crystal & space group & system & theory & remark & substitution energy [eV] \\
\hline
ZB InAs & - & Ga-for-In substitution, 1/16 substitution & r2SCAN+rVV10 & doubtful: it includes the strain energy of another functional's geometry & 0.0 \\
LiTi$_2$O$_4$ & I4$_1$/amd & Fe-for-Li substitution, 1/4 substitution & MS2 & doubtful: it includes the strain energy of another functional's geometry & 3.6 \\
SrPbNb$_2$O$_6$ & P4/mmm & In-for-Pb substitution, 1/4 substitution & PBE & - & -0.9 \\
wurtzite GaP & P6$_3$mc & Si-for-Ga substitution, doped at 1 in 18, biaxially strained by -0.75% in the (0001) plane & PET-OMAD-S+D3(BJ) (machine-learned potential) & - & 0.2 \\
RuGe & Pm$\bar{3}$m & Pt-for-Ru substitution, 1/16 substitution & PET-OMat-S (machine-learned potential) & - & 0.5 \\
Sn$_2$Si$_5$Ge$_7$ & Cm & B-for-Si substitution (site 3 of 3), 1/10 substitution & r2SCAN & - & 1.2 \\
B$_2$NP & Cm & O-for-N substitution (site 2 of 3), 1/6 substitution & MACE-MPA-0 (machine-learned potential) & - & -1.1 \\
Cr$_3$Ge$_2$ & P$\bar{6}$m2 & Si-for-Ge substitution (3-fold site), 1/12 substitution & rVV10 & doubtful: it includes the strain energy of another functional's geometry & -0.5 \\
NbW$_2$MoSe$_8$ & Pmm2 & S-for-Se substitution (next to 2 Mo and 1 W), 1/16 substitution & PBE+D3(BJ) & - & -0.5 \\
ordered MgS$_{0.5}$Se$_{0.5}$ & P$\bar{4}$m2 & As-for-Se substitution, 1/8 substitution & PET-OMat-S (machine-learned potential) & - & 2.7 \\
GeSb$_2$STe$_3$ & R3m & Ga-for-Ge substitution, 1/4 substitution & rVV10 & - & 0.0 \\
Li$_2$PbGeS$_4$ & I$\bar{4}$2m & Ga-for-Ge substitution, 1/4 substitution & AM05 & - & 0.5 \\
ordered W$_{0.5}$Mo$_{0.5}$Al$_5$ & P312 & Si-for-Al substitution (site 5 of 5), 1/30 substitution & PBEsol & doubtful: it includes the strain energy of another functional's geometry & 0.0 \\
ordered Sb$_2$S$_{2.5}$Se$_{0.5}$ & P1 & Ti-for-Sb substitution (site 2 of 4), 1/12 substitution & PBE+D3(BJ) & - & -2.3 \\
H$_2$InCrO$_4$ & Pm & Sn-for-In substitution, 1/4 substitution & WC & doubtful: it includes the strain energy of another functional's geometry & 1.4 \\
GeSiCSn & P3m1 & As substituting for Sn, 1 in 9 & SevenNet-l3i5 (machine-learned potential) & - & 0.5 \\